{"compound": "Mo(NH2)(PF3)4 adsorbed on the Mo/N-terminated (001) surface of β-Mo2N", "method": "rev-vdW-DF2", "remark": "some starts fell apart, so it may be short-lived", "shortest bond from adsorbate Mo to surface N [Å]": 2.14, "shortest bond from adsorbate Mo to surface Mo [Å]": 2.94, "shortest bond from adsorbate P to surface Mo [Å]": 2.29, "shortest bond from adsorbate F to surface Mo [Å]": 2.22, "shortest bond from adsorbate N to surface Mo [Å]": 2.16, "longest Mo-P bond length within the adsorbate [Å]": 3.09}